{"compound": "AlNSBr₃", "space_group": "P2₁/c", "method": "r2SCAN+rVV10", "electron occupation of the 3p subshell per aluminum atom": 1.0, "barycentre of the filled part of the Al 3p band referenced to the valence band edge Ev [eV]": -2.77, "electron occupation of the 2p subshell per nitrogen atom": 3.7, "barycentre of the filled part of the N 2p band referenced to the valence band edge Ev [eV]": -5.21, "electron occupation of the 3p subshell per sulfur atom": 3.0, "barycentre of the filled part of the S 3p band referenced to the valence band edge Ev [eV]": -4.47}
{"compound": "BaMg₅In₂", "space_group": "Immm", "method": "r2SCAN meta-GGA", "electron occupation of the 5p subshell per barium atom": 6.0, "centroid of the occupied Ba 5p PDOS (EF = 0) [eV]": -13.96, "electron occupation of the 5s subshell per indium atom": 1.7, "centroid of the occupied In 5s PDOS (EF = 0) [eV]": -5.60, "electron occupation of the 5p subshell per indium atom": 3.8, "centroid of the occupied In 5p PDOS (EF = 0) [eV]": -1.80}
{"compound": "MnFe₂Sb₂(PO₄)₆", "space_group": "R3̄", "method": "r2SCAN+U", "electron occupation of the 3d subshell per manganese atom": 5.1, "barycentre of the filled part of the Mn 3d band referenced to the valence band edge Ev [eV]": -1.98, "electron occupation of the 3d subshell per iron atom": 5.6, "barycentre of the filled part of the Fe 3d band referenced to the valence band edge Ev [eV]": -5.74, "electron occupation of the 5s subshell per antimony atom": 0.6, "barycentre of the filled part of the Sb 5s band referenced to the valence band edge Ev [eV]": -10.47}
{"compound": "Y₃PdAl₅", "space_group": "P6̄2m", "method": "r2SCAN meta-GGA", "electron occupation of the 4d subshell per yttrium atom": 2.1, "centroid of the occupied Y 4d PDOS (EF = 0) [eV]": -2.00, "electron occupation of the 4d subshell per palladium atom": 9.2, "centroid of the occupied Pd 4d PDOS (EF = 0) [eV]": -3.74, "electron occupation of the 3p subshell per aluminum atom": 2.3, "centroid of the occupied Al 3p PDOS (EF = 0) [eV]": -2.59}
{"compound": "K₂TeS₄", "space_group": "C2/m", "method": "r2SCAN+rVV10", "electron occupation of the 3p subshell per potassium atom": 6.0, "barycentre of the filled part of the K 3p band referenced to the valence band edge Ev [eV]": -13.53, "electron occupation of the 5s subshell per tellurium atom": 1.9, "barycentre of the filled part of the Te 5s band referenced to the valence band edge Ev [eV]": -10.55, "electron occupation of the 5p subshell per tellurium atom": 3.7, "barycentre of the filled part of the Te 5p band referenced to the valence band edge Ev [eV]": -2.81}
{"compound": "Sr₃Ni₄Ga₂", "space_group": "C2/m", "method": "r2SCAN meta-GGA", "electron occupation of the 3d subshell per nickel atom": 9.0, "centroid of the occupied Ni 3d PDOS (EF = 0) [eV]": -1.60, "electron occupation of the 4s subshell per gallium atom": 1.5, "centroid of the occupied Ga 4s PDOS (EF = 0) [eV]": -6.73, "electron occupation of the 4p subshell per gallium atom": 2.9, "centroid of the occupied Ga 4p PDOS (EF = 0) [eV]": -2.58}
{"compound": "Y₃AsSe₂", "space_group": "Immm", "method": "r2SCAN meta-GGA", "electron occupation of the 4d subshell per yttrium atom": 2.1, "electron occupation of the 4s subshell per arsenic atom": 1.5, "centroid of the occupied As 4s PDOS (EF = 0) [eV]": -11.68, "electron occupation of the 4p subshell per arsenic atom": 3.9, "centroid of the occupied As 4p PDOS (EF = 0) [eV]": -3.53, "electron occupation of the 4p subshell per selenium atom": 4.6}
{"compound": "Tl₃Sc(AsO₄)₂", "space_group": "P3̄m1", "method": "r2SCAN meta-GGA", "electron occupation of the 4s subshell per arsenic atom": 0.5, "barycentre of the filled part of the As 4s band referenced to the valence band edge Ev [eV]": -8.20, "electron occupation of the 4p subshell per arsenic atom": 1.2, "barycentre of the filled part of the As 4p band referenced to the valence band edge Ev [eV]": -4.77, "electron occupation of the 2p subshell per oxygen atom": 5.0, "barycentre of the filled part of the O 2p band referenced to the valence band edge Ev [eV]": -2.21}
{"compound": "Y2ScHf3N6", "space_group": "C2/m", "method": "r2SCAN meta-GGA", "electron occupation of the 4d subshell per yttrium atom": 1.7, "centroid of the occupied Y 4d PDOS (EF = 0) [eV]": -4.15, "electron occupation of the 3d subshell per scandium atom": 1.5, "centroid of the occupied Sc 3d PDOS (EF = 0) [eV]": -3.75, "electron occupation of the 5d subshell per hafnium atom": 2.2, "centroid of the occupied Hf 5d PDOS (EF = 0) [eV]": -4.67}
{"compound": "CaMgRhIn₃", "space_group": "Pmma", "method": "r2SCAN meta-GGA", "electron occupation of the 4d subshell per rhodium atom": 8.6, "centroid of the occupied Rh 4d PDOS (EF = 0) [eV]": -2.17, "electron occupation of the 5s subshell per indium atom": 1.3, "centroid of the occupied In 5s PDOS (EF = 0) [eV]": -5.56, "electron occupation of the 5p subshell per indium atom": 2.5, "centroid of the occupied In 5p PDOS (EF = 0) [eV]": -2.50}
{"compound": "Sr₂Ag₂TeSF₂", "space_group": "P4mm", "method": "r2SCAN meta-GGA", "electron occupation of the 3p subshell per sulfur atom": 5.2, "barycentre of the filled part of the S 3p band referenced to the valence band edge Ev [eV]": -2.69, "electron occupation of the 2p subshell per fluorine atom": 5.8, "barycentre of the filled part of the F 2p band referenced to the valence band edge Ev [eV]": -5.65}
{"compound": "Pb₂LuAl₃O₈", "space_group": "Pn3̄m", "method": "r2SCAN meta-GGA", "electron occupation of the 4f subshell per lutetium atom": 14, "barycentre of the filled part of the Lu 4f band referenced to the valence band edge Ev [eV]": -2.38, "electron occupation of the 3p subshell per aluminum atom": 0.7, "barycentre of the filled part of the Al 3p band referenced to the valence band edge Ev [eV]": -3.40, "electron occupation of the 2p subshell per oxygen atom": 5.1, "barycentre of the filled part of the O 2p band referenced to the valence band edge Ev [eV]": -2.24}
{"compound": "La₂ZnNiO₆", "space_group": "C2/m", "method": "r2SCAN+U", "electron occupation of the 5d subshell per lanthanum atom": 1.1, "barycentre of the filled part of the La 5d band referenced to the valence band edge Ev [eV]": -2.58, "electron occupation of the 4f subshell per lanthanum atom": 0.2, "barycentre of the filled part of the La 4f band referenced to the valence band edge Ev [eV]": -1.73, "electron occupation of the 3d subshell per zinc atom": 9.9, "barycentre of the filled part of the Zn 3d band referenced to the valence band edge Ev [eV]": -4.93}
{"compound": "TlBi(CO3)2", "space_group": "C2/c", "method": "r2SCAN meta-GGA", "electron occupation of the 6p subshell per bismuth atom": 1.2, "barycentre of the filled part of the Bi 6p band referenced to the valence band edge Ev [eV]": -4.69, "electron occupation of the 2p subshell per carbon atom": 1.4, "barycentre of the filled part of the C 2p band referenced to the valence band edge Ev [eV]": -6.03, "electron occupation of the 2p subshell per oxygen atom": 4.7, "barycentre of the filled part of the O 2p band referenced to the valence band edge Ev [eV]": -3.28}
{"compound": "Rh₂Ir₂Cu", "space_group": "P3̄m1", "method": "r2SCAN meta-GGA", "electron occupation of the 4d subshell per rhodium atom": 8.2, "centroid of the occupied Rh 4d PDOS (EF = 0) [eV]": -2.96, "electron occupation of the 5d subshell per iridium atom": 7.8, "centroid of the occupied Ir 5d PDOS (EF = 0) [eV]": -4.10, "electron occupation of the 3d subshell per copper atom": 9.7, "centroid of the occupied Cu 3d PDOS (EF = 0) [eV]": -2.67}
{"compound": "Mg6MnPt5", "space_group": "Immm", "method": "r2SCAN meta-GGA", "electron occupation of the 3d subshell per manganese atom": 5.6, "centroid of the occupied Mn 3d PDOS (EF = 0) [eV]": -3.41, "electron occupation of the 5d subshell per platinum atom": 9.4, "centroid of the occupied Pt 5d PDOS (EF = 0) [eV]": -3.38}
{"compound": "Cs₂BaV₃F₁₂", "space_group": "C2/m", "method": "r2SCAN+U", "electron occupation of the 2p subshell per fluorine atom": 5.7, "centroid of the occupied F 2p PDOS (EF = 0) [eV]": -6.23}
{"compound": "KHBr", "space_group": "C2/m", "method": "r2SCAN+rVV10", "electron occupation of the 3p subshell per potassium atom": 6.0, "barycentre of the filled part of the K 3p band referenced to the valence band edge Ev [eV]": -11.60, "electron occupation of the 1s subshell per hydrogen atom": 1.0, "barycentre of the filled part of the H 1s band referenced to the valence band edge Ev [eV]": -4.78, "electron occupation of the 4p subshell per bromine atom": 5.8, "barycentre of the filled part of the Br 4p band referenced to the valence band edge Ev [eV]": -0.45}
{"compound": "Zr₂ZnIn₃", "space_group": "Cmmm", "method": "r2SCAN meta-GGA", "electron occupation of the 4d subshell per zirconium atom": 3.3, "centroid of the occupied Zr 4d PDOS (EF = 0) [eV]": -1.80, "electron occupation of the 3d subshell per zinc atom": 10, "centroid of the occupied Zn 3d PDOS (EF = 0) [eV]": -7.48, "electron occupation of the 5s subshell per indium atom": 1.1, "centroid of the occupied In 5s PDOS (EF = 0) [eV]": -6.05}
{"compound": "HfNbFe₂", "space_group": "Fm3̄m", "method": "r2SCAN meta-GGA", "electron occupation of the 5d subshell per hafnium atom": 3.1, "centroid of the occupied Hf 5d PDOS (EF = 0) [eV]": -2.59, "electron occupation of the 4d subshell per niobium atom": 4.3, "centroid of the occupied Nb 4d PDOS (EF = 0) [eV]": -2.56, "electron occupation of the 3d subshell per iron atom": 6.9, "centroid of the occupied Fe 3d PDOS (EF = 0) [eV]": -2.02}
{"compound": "SrNi₂Al₃", "space_group": "Cmcm", "method": "r2SCAN meta-GGA", "electron occupation of the 3d subshell per nickel atom": 8.9, "centroid of the occupied Ni 3d PDOS (EF = 0) [eV]": -2.14, "electron occupation of the 3p subshell per aluminum atom": 2.5, "centroid of the occupied Al 3p PDOS (EF = 0) [eV]": -2.97}
{"compound": "ScZrTi", "space_group": "P-3m1", "method": "r2SCAN meta-GGA", "electron occupation of the 3d subshell per scandium atom": 1.9, "centroid of the occupied Sc 3d PDOS (EF = 0) [eV]": -1.07, "electron occupation of the 4d subshell per zirconium atom": 3.2, "centroid of the occupied Zr 4d PDOS (EF = 0) [eV]": -1.48, "electron occupation of the 3d subshell per titanium atom": 2.9, "centroid of the occupied Ti 3d PDOS (EF = 0) [eV]": -1.30}
{"compound": "MgTi₄AlN₂", "space_group": "P6̄m2", "method": "r2SCAN meta-GGA", "electron occupation of the 3d subshell per titanium atom": 2.8, "centroid of the occupied Ti 3d PDOS (EF = 0) [eV]": -2.29, "electron occupation of the 3p subshell per aluminum atom": 2.4, "centroid of the occupied Al 3p PDOS (EF = 0) [eV]": -2.92, "electron occupation of the 2p subshell per nitrogen atom": 4.1, "centroid of the occupied N 2p PDOS (EF = 0) [eV]": -5.55}
{"compound": "CsTl2Sc3F12", "space_group": "R-3m", "method": "r2SCAN meta-GGA", "electron occupation of the 3d subshell per scandium atom": 1.0, "barycentre of the filled part of the Sc 3d band referenced to the valence band edge Ev [eV]": -3.34, "electron occupation of the 2p subshell per fluorine atom": 5.6, "barycentre of the filled part of the F 2p band referenced to the valence band edge Ev [eV]": -2.52}